Calculated properties

formula; symmetry; method; remark; result
rhombohedral AuInPd; R3̄m; DFT (PBEsol); doubtful: the cell is unstable against strain in DFT; "elastic constant C11 133.1 GPa; elastic constant C12 138.6 GPa; elastic constant C13 83.17 GPa; elastic constant C33 126.0 GPa; elastic constant C44 6.56 GPa"
rhombohedral F₃InO₃Tl₂W; R3; PET-OMat-S (machine-learned potential); -; "elastic constant C11 34.51 GPa; elastic constant C12 34.92 GPa; elastic constant C13 23.59 GPa; elastic constant C33 32.00 GPa; elastic constant C44 7.72 GPa; highest zone-centre vibration of the computed cell 810.6 cm⁻¹"
hexagonal NiO₃Sr; -; DFT (r2SCAN); doubtful: the cell is unstable against strain in DFT; "elastic constant C11 192.4 GPa; elastic constant C12 63.42 GPa; elastic constant C13 40.74 GPa; elastic constant C33 290.1 GPa; elastic constant C44 -15.14 GPa"
Zr8NO2; P-3m1; SevenNet-0 (machine-learned potential); -; "elastic constant C11 156.3 GPa; elastic constant C12 163.1 GPa; elastic constant C13 85.04 GPa; elastic constant C33 109.3 GPa; elastic constant C44 20.70 GPa"
tetragonal Al₂NbV; P4/mmm; DFT (PBEsol); doubtful: the cell is unstable against strain in DFT; "elastic constant C11 167.9 GPa; elastic constant C12 188.9 GPa; elastic constant C13 108.0 GPa; elastic constant C33 241.3 GPa; elastic constant C44 120.4 GPa"
tetragonal HfSiTa; P4/nmm; PET-MAD-S 1.6 (machine-learned potential); -; "elastic constant C11 168.3 GPa; elastic constant C12 206.8 GPa; elastic constant C13 69.93 GPa; elastic constant C33 337.9 GPa; elastic constant C44 79.87 GPa"
tetragonal AuSb₄Sn₅; I4/mmm; PET-OMAD-S (machine-learned potential); -; "elastic constant C11 85.21 GPa; elastic constant C12 59.56 GPa; elastic constant C13 24.55 GPa; elastic constant C33 132.4 GPa; elastic constant C44 -4.06 GPa"
rhombohedral Ba₂CuPt; R3m; PET-MAD-S 1.6 (machine-learned potential); -; "elastic constant C11 53.66 GPa; elastic constant C12 24.61 GPa; elastic constant C13 4.23 GPa; elastic constant C33 21.00 GPa; elastic constant C44 -0.64 GPa"
KLiCrO4; I-4; DFT (PBEsol); doubtful: the cell is unstable against strain in DFT; "elastic constant C11 41.39 GPa; elastic constant C12 20.61 GPa; elastic constant C13 22.94 GPa; elastic constant C33 33.97 GPa; elastic constant C44 -6.59 GPa"
Mg6PtAg2; P-3m1; EAM (force field); -; "elastic constant C11 117.0 GPa; elastic constant C12 53.35 GPa; elastic constant C13 31.41 GPa; elastic constant C33 100.7 GPa; elastic constant C44 14.85 GPa"
MgScPd4Ga2; R-3m; SevenNet-0 (machine-learned potential); -; "elastic constant C11 159.8 GPa; elastic constant C12 125.4 GPa; elastic constant C13 110.6 GPa; elastic constant C33 119.3 GPa; elastic constant C44 11.16 GPa"
tetragonal Ga₈Mg; I4/mmm; SevenNet-l3i5 (machine-learned potential); doubtful: it relaxed to a cell whose proportions differ from the given one's by over 8%; "elastic constant C11 44.70 GPa; elastic constant C12 52.57 GPa; elastic constant C13 46.49 GPa; elastic constant C33 46.91 GPa; elastic constant C44 -2.99 GPa; highest zone-centre vibration of the computed cell 150.5 cm⁻¹"
rhombohedral Au₂Sb₂Sn; R3̄m; PET-OMat-S (machine-learned potential); -; "elastic constant C11 103.2 GPa; elastic constant C12 51.30 GPa; elastic constant C13 66.52 GPa; elastic constant C33 70.20 GPa; elastic constant C44 20.25 GPa"
tetragonal Mg₃Se₄Sn; I4̄2m; DFT (PBEsol); -; "elastic constant C11 52.16 GPa; elastic constant C12 40.27 GPa; elastic constant C13 39.78 GPa; elastic constant C33 48.85 GPa; elastic constant C44 -4.67 GPa"
tetragonal CuTa; P4/nmm; PET-MAD-S 1.6 (machine-learned potential); -; "elastic constant C11 233.0 GPa; elastic constant C12 107.1 GPa; elastic constant C13 147.8 GPa; elastic constant C33 203.9 GPa; elastic constant C44 70.78 GPa"
ZrMo2O8; P-3m1; PET-OMat-S+D3(BJ) (machine-learned potential); -; "elastic constant C11 88.91 GPa; elastic constant C12 69.43 GPa; elastic constant C13 21.22 GPa; elastic constant C33 16.32 GPa; elastic constant C44 4.32 GPa"